Calculated properties

[DFT-r2SCAN] hexagonal BaMn2O6Sr (P-6m2, hexagonal) (remark: not the ground state; doubtful: it includes the strain energy of another functional's geometry): enthalpy of formation = -2.59 eV/atom